When a germanium atom occupying an indium lattice site (Ge_In) (site 3 of 4) in In₇P₆As (space group Imm2, #44) (1 in 14) is calculated with r2SCAN+D3(BJ)-ATM+SOC, the theoretical widest DOS gap near the Fermi level EF is 0.668 eV and the theoretical HOMO-LUMO gap is 0.000 eV. We ran r²SCAN on an aluminum atom occupying a platinum lattice site (Al_Pt) in PuPt₂ (space group Fd3̄m, #227) (1 in 16) and found that its density of states N(E) averaged over approximately EF ± 0.4 eV is 1.139 states/eV per atom, its DOS spin polarization near EF is 70.87 %, its M_tot per cell is 43.02 Bohr magnetons and its maximum spin magnetic moment on a single atom is 5.239 Bohr magnetons. When a neutral oxygen vacancy (V_O) in RbMgBO₃ (space group P2₁3, #198) (24-atom cell) is calculated with EV93, the reflectance R at λ = 589 nm is 6.724 %, the refractive index at a wavelength of 589 nm is 1.700, the k (589 nm) is 0.000, the refractive index at a wavelength of 193 nm is 1.801 and the k (193 nm) is 0.221. When Fe₄Pd₄Ni (space group I4/mmm, #139) is calculated with EAM (force field), the frequency of the lowest Γ-point optical mode (negative values denote imaginary frequencies) is 100.4 1/cm. When the (010) surface of Ge3Si (space group Pmm2) (19.5 Å film, hydrogen-capped) is calculated with HSE, the E_vac − E_CBM is 3.62 eV. When a silver atom occupying a magnesium lattice site (Ag_Mg) in BaCaMg (space group I4mm, #107) (1 in 9) is calculated with HSE, the density of states N(E) averaged over approximately EF ± 0.4 eV is 0.901 states/eV per atom. We ran HSE on a hydrogen atom occupying an oxygen lattice site (H_O) (next to 4 Al) in magnesium aluminate (space group Cmcm, #63) (1 in 40) and found that its a-axis length is 2.795 Å, its unit-cell edge length b is 9.135 Å, its lattice constant c is 9.369 Å, its average bond length at the dopant site (4 nearest neighbors) is 2.006 Å and its relative variation of the volume per atom is 0.664 %. When TaNiPdAu (space group F222, #22) is calculated with SevenNet-0 (machine-learned potential) (remark: doubtful: it relaxed to a cell whose proportions differ from the given one's by over 8%), the average volume per atom is 15.2 Å^3/atom. We ran rVV10 on Ba substituting for Cs in Cs2MoF6 (space group P-3m1) (1 in 6) (remark: doubtful: the cell's symmetry or starting geometry may have kept it from a lower structure) and found that its maximum spin magnetic moment on a single atom is 1.940 Bohr magnetons. We ran optB88-vdW on a neutral Pd-on-P antisite in YPd4P2 (space group P42/mnm) (28-atom cell) and found that its density of states N(E) averaged over approximately EF ± 0.4 eV is 0.571 states/eV per atom. When the (100) surface of PdTe5 (space group P2/m) (5.1 Å film) is calculated with r²SCAN, the surface energy is 0.31 J/m^2. We ran PET-OMAD-S (machine-learned potential) on a neutral barium vacancy (V_Ba) in BaCu₂InS₄ (space group I4̄2m, #121) (32-atom cell, from the pure elements) and found that its E_f is 6.05 eV.